Compound	Space group	System	Functional	Remark	Result
α-cristobalite SiO2(101) with 4.9 single Si-OH groups per nm²	-	reaction O-H* + SiMe2(NMe2)2 → O-SiMe2(NMe2)* + HNMe2 (first ligand exchange), 1.63 nm² supercell	ωB97M-V//r2SCAN+rVV10	not checked against measurements	adsorption energy of the reactant before it reacts (negative values mean binding) -0.97 eV; reaction energy from separated reactants to separated products -1.00 eV; E(separated products, best site found) − E(separated reactants) -1.28 eV
monoclinic Ga2O3	-	nickel on the gallium site (Ni_Ga), at the Ga site with 6 O neighbors (average distance 2.00 Å), spin moment 1 μB in the 0 charge state and 2 μB in the -1 charge state	DD-r2SCAN	the host also self-traps holes; from an extrapolated curve; such barriers missed their lab check, and real ones can be far lower	height of the crossing point above the initial-state minimum in the configuration coordinate diagram, hole capture at q = -1 0.25 eV
bixbyite In2O3	-	v_In-mediated Si_In diffusion, path: the lowest for long-range travel, charge -2	DFT-HSE06	not checked against measurements	diffusion barrier 2.24 eV
stack of α-In2Se3-type Ga2Se3 (fourfold side up), α-In2Se3-type Ga2Se3 (fourfold side down) and α-In2Se3-type Ga2Se3 (fourfold side up) (bottom to top) in AcBbA BcCaB CbAaC stacking	-	sites labeled bottom to top, uppercase for anions and lowercase for cations	r2SCAN+rVV10	not checked against measurements	layer-projected weight of the conduction band minimum (CBM) on layer 2 from the bottom 44 %; layer-projected weight of the conduction band minimum (CBM) on layer 3 from the bottom 20 %
amorphous WO3 slab with a surface OH density of 4.1 per nm², modeling the native oxide on tungsten	-	HfCl4 adsorbed, surface cell area 1.46 nm²	rev-vdW-DF2//r2SCAN+rVV10	not checked against measurements; one patch of a glass that a learned potential made	molecular E_ads, negative for exothermic adsorption -1.02 eV
bare Cu(111) slab	-	reaction [C4H9S]* + MoCl5 → Cl* + [C4H9S]MoCl4 at a full inhibitor layer of butanethiol (bound by BuSH → C4H9S* + ½ H2; 6.1 per nm²), less one molecule per cell,, surface cell area 1.48 nm²	optB88-vdW//r2SCAN+rVV10	not checked against measurements	reaction energy from the separated reactants to the separated products -0.15 eV
Si	Fd-3m	In on Si's site at the extrinsic stacking fault on (111), charge -1	HSE06 on r2SCAN geometries (VASP)	not checked against measurements	E_seg at the site nearest the fault plane, negative for binding -0.028 eV; ΔE_seg (most favorable site near the fault, negative = segregation favored) -0.069 eV
the gas-phase dissociative electron attachment e⁻ + SnO(OH)2 → SnO(OH)⁻ + OH	-	-	r2SCAN-D4//ωB97X-D3(BJ)	not checked against measurements	0 K thermochemical limit for the reaction 0.15 eV